Simulation summary

LaPd₆Ge₄ (P-6m2) by r²SCAN -> Pd–Ge nearest-neighbor distance 2.49 angstrom, La–Ge nearest-neighbor distance 3.18 angstrom
Ni7PtAs2 (I4/mmm) by r²SCAN -> Ni–As nearest-neighbor distance 2.32 angstrom, Ni–Pt nearest-neighbor distance 2.57 angstrom
TiPt₂Zn₂ (C2/m) by r²SCAN -> minimum Zn–Zn interatomic distance 2.56 angstrom, Ti–Pt nearest-neighbor distance 2.65 angstrom
RbNa₃(O₂)₄ (I4/mmm) by r²SCAN -> minimum O–O interatomic distance 1.34 angstrom, Na–O nearest-neighbor distance 2.38 angstrom, Rb–O nearest-neighbor distance 2.84 angstrom
WNi12Sn3 (P4/mmm) by r²SCAN -> minimum Ni–Ni interatomic distance 2.50 angstrom, W–Ni nearest-neighbor distance 2.50 angstrom, Ni–Sn nearest-neighbor distance 2.58 angstrom
Sr₂AuGe₂Si (Fmmm) by r²SCAN -> Ge–Si nearest-neighbor distance 2.41 angstrom, Au–Si nearest-neighbor distance 2.42 angstrom, Sr–Au nearest-neighbor distance 3.36 angstrom, Sr–Ge nearest-neighbor distance 3.37 angstrom
Ba₄PbO₅ (I4) by r²SCAN -> Pb–O nearest-neighbor distance 2.15 angstrom, Ba–O nearest-neighbor distance 2.70 angstrom
TaCo2B2 (Cmc21) by r²SCAN -> minimum B–B interatomic distance 1.84 angstrom, Co–B nearest-neighbor distance 2.03 angstrom, Ta–B nearest-neighbor distance 2.46 angstrom
Cu₄MnSe₄ (I-42m) by r²SCAN -> Cu–Se nearest-neighbor distance 2.40 angstrom, Mn–Se nearest-neighbor distance 2.47 angstrom
Cs3Pu3SnS8 (R-3m) by r2SCAN+rVV10 -> Sn–S nearest-neighbor distance 2.66 angstrom, Pu–S nearest-neighbor distance 2.78 angstrom, Cs–S nearest-neighbor distance 3.48 angstrom
LiTlUTe3 (Cmcm) by r2SCAN+rVV10 -> Li–Te nearest-neighbor distance 2.73 angstrom, U–Te nearest-neighbor distance 3.07 angstrom, Tl–Te nearest-neighbor distance 3.43 angstrom
ScRu₂In (Cm) by r²SCAN -> minimum Ru–Ru interatomic distance 2.67 angstrom, Sc–Ru nearest-neighbor distance 2.70 angstrom, Ru–In nearest-neighbor distance 2.74 angstrom